Computed values

With ωB97X-V, we obtain for the gas-phase transition state [WCl5···SiH3NHSiH3]‡ leading to W(N(SiH3)2)Cl4 + HCl (doublet path; second reactant: a molecular model of an imide bridge; surface modeled: silicon nitride) a magnitude of the imaginary wavenumber of 826 cm⁻¹, a sum of Hirshfeld charges on the atoms of the first reactant of 0.00 e and an α minus β electron population on the first reactant's atoms of 0.99.

With HSE, we obtain for the vacancy-C pair (Va_O–C_O) in ordered Hf0.5Zr0.5O2 in Pc (polar orthorhombic phase, Hf and Zr in alternate (001) planes, charge +3, spin 1/2, on the O site with 1 Hf and 2 Zr at a mean 2.11 Å and the O site with 2 Hf and 1 Zr at a mean 2.11 Å, about C1 symmetry, nucleus: O with 2 Hf at 2.11 to 2.26 Å and 2 Zr at 2.15 to 2.29 Å, 2.64 Å from the atom with the most spin) a ¹⁷O isotropic hyperfine coupling constant of -12.3 MHz, an anisotropic ¹⁷O hyperfine coupling constant b (A∥ = a + 2b) of -3.32 MHz, a ¹⁷O nuclear quadrupole coupling e²Qq/h of -1.21 MHz, an electric field gradient asymmetry parameter of 0.32, a net spin within the atom's Voronoi cell of 0.022 electrons and a site-projected net spin of s character (PAW sphere) of 0.001 electrons.